Computed values

Q: What does DFT-r2SCAN give for an O atom (bonded to 1 In, 1 Ga and 1 Zn; 3.03 Å from the defect) at interstitial H (charge -1; as a hydroxyl; nearest metals Ga at 2.4 Å, Ga at 2.4 Å, Zn at 2.6 Å, Ga at 3.2 Å and Ga at 3.3 Å) in InGaZnO4 quenched into the amorphous state at 3 K ps⁻¹ (remark: not checked against measurements; a learned potential made the glass; it may ionize in a larger cell; metals trap two of the electrons, and in HSE06 such forms are almost never as stable as charge +1; without the cell's charged background, about 0.2 eV higher per unit of positive charge; with the core hole its sign may differ)?
A: The O 1s binding energy shift without final-state effects, relative to the O average in the defect-free film is -0.01 eV and the O 1s binding energy shift without final-state effects, relative to the same atom in the absence of the defect is 0.08 eV.

Task: estimate the DFT-r2SCAN result for an O atom (bonded to 3 Ga; 3.03 Å from the defect) at interstitial H (charge -1; as a hydroxyl; nearest metals Ga at 2.4 Å, Ga at 2.5 Å, Ga at 2.6 Å, Ga at 3.1 Å and Ga at 3.2 Å) in amorphous Ga-Zn oxide (Ga:Zn = 5:1) (remark: not checked against measurements; a learned potential made the glass; metals trap two of the electrons; includes a lasting rearrangement of the glass; without the cell's charged background, about 0.2 eV higher per unit of positive charge; with the core hole its sign may differ).
Answer: O 1s binding energy shift without final-state effects, relative to the O average in the defect-free film 0.10 eV and O 1s binding energy shift without final-state effects, relative to the same atom in the absence of the defect 0.20 eV